DFT results

crystal & space group & system & theory & remark & result & lab value \\
\hline
Ti$_{3}$MoC$_{4}$ & Cmmm & (201) face & r2SCAN & on (201), next to C and Ti & energy barrier for dissociating gaseous H$_{2}$ on the surface (r²SCAN) 0.58 eV; ΔE‡_diss(H$_{2}$*, r²SCAN) 0.73 eV; r2SCAN saddle-point energy for H$_{2}$ dissociation 0.58 eV; r2SCAN dissociative adsorption energy of H$_{2}$ (adjacent fragments) 0.52 eV & - \\
K$_{19}$BaO(CN$_{2}$)$_{8}$F$_{3}$ & C2 & - & r2SCAN+rVV10 & - & magnetic moment 0.00 μ_B/atom & - \\
RaCd$_{2}$As$_{2}$ & Pnma & - & r2SCAN+rVV10 & - & crystallographic density D$_{x}$ 7.21 g/cm³; formation energy with respect to competing phases -86 meV/atom; cohesive energy E$_{c}$ 2.83 eV atom⁻¹ & - \\
PtBe & P4/mmm & (101) face & r2SCAN & - & WF 5.43 eV & - \\
BaSrCaH4Cl2 & P4/nmm & - & r2SCAN & - & computed E$_{g}$^dir 2.75 eV & - \\
Mg$_{12}$AlB$_{17}$O$_{39}$ & I$\bar{4}$ & - & r2SCAN & - & shear modulus μ 86 GPa; Young's modulus E 221 GPa & - \\
NaSr$_{5}$GeSe$_{5}$ & Pm & V$_\text{Se}^{0}$ defect & r2SCAN & - & total magnetic moment change ΔM upon vacancy formation 0.00 μ_B & - \\
Cu5In2Al3O10 & C2/m & - & HSE06 & - & computed band-gap energy 2.67 eV & - \\
Ti$_{6}$N$_{7}$ & P$\bar{3}$m1 & (0001) face & r2SCAN & on (0001), O next to Ti, H to N & r2SCAN dissociative adsorption energy of H$_{2}$O (adjacent fragments) -1.12 eV & - \\
paraelectric LiNbO$_{3}$ & - & - & HSE06 & - & computed E$_{g}$^dir 4.07 eV; computed band gap with SOC 3.96 eV & LiNbO3 (R3c): smallest direct gap = 3.9 eV (single crystal, 298 K, direct transition); LiNbO3 (phase not stated): band gap = 4.19 eV (6 K, indirect, optical absorption) \\
Sc4Se5S & F222 & - & r2SCAN+rVV10 & - & shear modulus μ 38 GPa; Young's modulus E 93 GPa & - \\
wurtzite BeTe & - & - & r2SCAN, without spin-orbit coupling, averaged at 300 K, over all directions & - & ⟨m$_{h}$*⟩ 0.60 m_0 & - \\